Calculated properties

r²SCAN run on Ni-Pd-Pt compound NiPd₂Pt₆ [C2/m] finished: electrons per atom (filled shells, Ni 3d) = 8.7, band centre from the Fermi level (filled shells, Ni 3d) = -2.15 eV, electrons per atom (filled shells, Pd 4d) = 9.2, band centre from the Fermi level (filled shells, Pd 4d) = -2.78 eV, electrons per atom (filled shells, Pt 5d) = 8.9, band centre from the Fermi level (filled shells, Pt 5d) = -3.43 eV
r²SCAN run on LaAuGe (lanthanum gold germanide) [P6₃mc] finished: electrons per atom (filled shells, La 5d) = 2.0, band centre from the Fermi level (filled shells, La 5d) = -2.95 eV, electrons per atom (filled shells, La 4f) = 0.2, band centre from the Fermi level (filled shells, La 4f) = -2.10 eV, electrons per atom (filled shells, Au 5d) = 9.5, band centre from the Fermi level (filled shells, Au 5d) = -5.35 eV
r²SCAN run on MgHfPd₂Sb₂ (magnesium hafnium palladium antimonide) [I-42d] finished: electrons per atom (filled shells, Hf 5d) = 2.9, band centre from the valence band top (filled shells, Hf 5d) = -3.27 eV, electrons per atom (filled shells, Pd 4d) = 9.3, band centre from the valence band top (filled shells, Pd 4d) = -4.53 eV, electrons per atom (filled shells, Sb 5s) = 1.6, band centre from the valence band top (filled shells, Sb 5s) = -10.46 eV
r²SCAN run on Ni₂FeGe (nickel iron germanide) [P2₁/m] finished: electrons per atom (filled shells, Ni 3d) = 8.9, band centre from the Fermi level (filled shells, Ni 3d) = -2.15 eV, electrons per atom (filled shells, Fe 3d) = 6.7, band centre from the Fermi level (filled shells, Fe 3d) = -3.06 eV, electrons per atom (filled shells, Ge 4s) = 1.5, band centre from the Fermi level (filled shells, Ge 4s) = -10.12 eV
r²SCAN+rVV10 run on RbPmTe₂ (rubidium promethium telluride) [R-3m] finished: electrons per atom (filled shells, Rb 4p) = 6.0, band centre from the valence band top (filled shells, Rb 4p) = -11.04 eV, electrons per atom (filled shells, Pm 5d) = 1.8, electrons per atom (filled shells, Te 5s) = 1.7, band centre from the valence band top (filled shells, Te 5s) = -9.91 eV, electrons per atom (filled shells, Te 5p) = 4.8
r²SCAN+U run on CuCoCrO4 [P4122] finished: electrons per atom (filled shells, O 2p) = 5.1, band centre from the valence band top (filled shells, O 2p) = -3.97 eV
r²SCAN run on RbMgRhF₆ (rubidium magnesium rhodium fluoride) [Imma] finished: electrons per atom (filled shells, Rb 4p) = 6.0, band centre from the valence band top (filled shells, Rb 4p) = -9.52 eV, electrons per atom (filled shells, Rh 4d) = 7.0, band centre from the valence band top (filled shells, Rh 4d) = -1.95 eV, electrons per atom (filled shells, F 2p) = 5.7, band centre from the valence band top (filled shells, F 2p) = -4.14 eV
r²SCAN run on YScHf₂N₄ (yttrium scandium hafnium nitride) [Imma] finished: electrons per atom (filled shells, Y 4d) = 1.7, band centre from the Fermi level (filled shells, Y 4d) = -4.27 eV, electrons per atom (filled shells, Sc 3d) = 1.5, band centre from the Fermi level (filled shells, Sc 3d) = -3.79 eV, electrons per atom (filled shells, Hf 5d) = 2.2, band centre from the Fermi level (filled shells, Hf 5d) = -4.69 eV
r²SCAN run on ordered ScHf₀.₇₅Ti₀.₂₅N₂ [R-3m] finished: electrons per atom (filled shells, N 2p) = 4.2, band centre from the Fermi level (filled shells, N 2p) = -4.93 eV
r²SCAN run on Ba-Ga-Sn compound BaGa₂Sn₆ [P4/mmm] finished: electrons per atom (filled shells, Ba 5p) = 6.0, band centre from the Fermi level (filled shells, Ba 5p) = -14.04 eV, electrons per atom (filled shells, Ga 4s) = 1.3, band centre from the Fermi level (filled shells, Ga 4s) = -6.29 eV, electrons per atom (filled shells, Ga 4p) = 2.3, band centre from the Fermi level (filled shells, Ga 4p) = -3.36 eV
r²SCAN run on Mn-Rh-In compound MnRh₃In₂ [P-3m1] finished: electrons per atom (filled shells, In 5p) = 2.1, band centre from the Fermi level (filled shells, In 5p) = -3.73 eV
r²SCAN run on La-Pt-Ga compound La₅PtGa₂ [Pbam] finished: electrons per atom (filled shells, La 5d) = 2.1, band centre from the Fermi level (filled shells, La 5d) = -1.56 eV, electrons per atom (filled shells, La 4f) = 0.1, band centre from the Fermi level (filled shells, La 4f) = -1.35 eV, electrons per atom (filled shells, Pt 5d) = 8.8, band centre from the Fermi level (filled shells, Pt 5d) = -3.89 eV
r²SCAN run on Ag1 Bi1 O1 Se1 [Pca2₁] finished: electrons per atom (filled shells, Ag 4d) = 9.8, band centre from the valence band top (filled shells, Ag 4d) = -3.78 eV, electrons per atom (filled shells, Bi 6s) = 1.8, band centre from the valence band top (filled shells, Bi 6s) = -9.70 eV, electrons per atom (filled shells, Bi 6p) = 1.5, band centre from the valence band top (filled shells, Bi 6p) = -4.33 eV
r²SCAN+rVV10 run on ordered Rb₀.₅Li₀.₅Br₀.₅Cl₀.₅ [Cmcm] finished: electrons per atom (filled shells, Rb 4p) = 6.0, band centre from the valence band top (filled shells, Rb 4p) = -8.72 eV, electrons per atom (filled shells, Br 4p) = 5.8, band centre from the valence band top (filled shells, Br 4p) = -0.71 eV, electrons per atom (filled shells, Cl 3p) = 5.8, band centre from the valence band top (filled shells, Cl 3p) = -1.33 eV
r²SCAN run on La₂Mn₃FeGe₄ (lanthanum manganese iron germanide) [P-4m2] finished: electrons per atom (filled shells, La 5d) = 2.2, band centre from the Fermi level (filled shells, La 5d) = -2.70 eV, electrons per atom (filled shells, La 4f) = 0.2, band centre from the Fermi level (filled shells, La 4f) = -1.74 eV, electrons per atom (filled shells, Mn 3d) = 5.6, band centre from the Fermi level (filled shells, Mn 3d) = -3.23 eV
r²SCAN run on Mg₂AgN (magnesium silver nitride) [Cmcm] finished: electrons per atom (filled shells, Ag 4d) = 9.9, band centre from the Fermi level (filled shells, Ag 4d) = -5.09 eV, electrons per atom (filled shells, N 2p) = 5.0, band centre from the Fermi level (filled shells, N 2p) = -3.09 eV
r²SCAN run on Ca-Zn-Ga compound Ca₃Zn₄Ga₂ [C2/m] finished: electrons per atom (filled shells, Zn 3d) = 10, band centre from the Fermi level (filled shells, Zn 3d) = -7.56 eV, electrons per atom (filled shells, Ga 4s) = 1.6, band centre from the Fermi level (filled shells, Ga 4s) = -6.48 eV, electrons per atom (filled shells, Ga 4p) = 3.7, band centre from the Fermi level (filled shells, Ga 4p) = -2.43 eV
r²SCAN run on Ni₁₀Ga₆B (nickel gallium boride) [P-31m] finished: electrons per atom (filled shells, B 2p) = 2.6, band centre from the Fermi level (filled shells, B 2p) = -4.75 eV
r²SCAN run on LaTaN₃ (lanthanum tantalum nitride) [C2/m] finished: electrons per atom (filled shells, La 5d) = 1.4, band centre from the valence band top (filled shells, La 5d) = -2.92 eV, electrons per atom (filled shells, La 4f) = 0.2, band centre from the valence band top (filled shells, La 4f) = -1.83 eV, electrons per atom (filled shells, Ta 5d) = 2.8, band centre from the valence band top (filled shells, Ta 5d) = -3.79 eV
r²SCAN+rVV10 run on Mg(BF4)3 [P63/m] finished: electrons per atom (filled shells, B 2p) = 0.8, band centre from the Fermi level (filled shells, B 2p) = -4.67 eV, electrons per atom (filled shells, F 2p) = 5.5, band centre from the Fermi level (filled shells, F 2p) = -2.41 eV
r²SCAN run on Mg-Au-In compound MgAu₅In₂ [I4/mmm] finished: electrons per atom (filled shells, Au 5d) = 9.7, band centre from the Fermi level (filled shells, Au 5d) = -4.92 eV, electrons per atom (filled shells, In 5s) = 1.2, band centre from the Fermi level (filled shells, In 5s) = -6.17 eV, electrons per atom (filled shells, In 5p) = 2.4, band centre from the Fermi level (filled shells, In 5p) = -4.40 eV
r²SCAN run on Ti-Ir-Zn compound TiIrZn [Cmcm] finished: electrons per atom (filled shells, Ti 3d) = 2.9, band centre from the Fermi level (filled shells, Ti 3d) = -2.17 eV, electrons per atom (filled shells, Ir 5d) = 8.2, band centre from the Fermi level (filled shells, Ir 5d) = -3.10 eV, electrons per atom (filled shells, Zn 3d) = 9.9, band centre from the Fermi level (filled shells, Zn 3d) = -7.58 eV
r²SCAN run on Ni-Pt-Al compound NiPt₆Al₂ [Fmmm] finished: electrons per atom (filled shells, Ni 3d) = 8.8, band centre from the Fermi level (filled shells, Ni 3d) = -1.91 eV, electrons per atom (filled shells, Pt 5d) = 9.0, band centre from the Fermi level (filled shells, Pt 5d) = -3.55 eV, electrons per atom (filled shells, Al 3p) = 2.2, band centre from the Fermi level (filled shells, Al 3p) = -5.05 eV
r²SCAN+rVV10 run on C₅H₉FN₂O₃ [P2₁2₁2₁] finished: electrons per atom (filled shells, C 2p) = 2.3, band centre from the valence band top (filled shells, C 2p) = -5.26 eV, electrons per atom (filled shells, H 1s) = 0.6, band centre from the valence band top (filled shells, H 1s) = -6.04 eV, electrons per atom (filled shells, O 2p) = 4.7, band centre from the valence band top (filled shells, O 2p) = -2.53 eV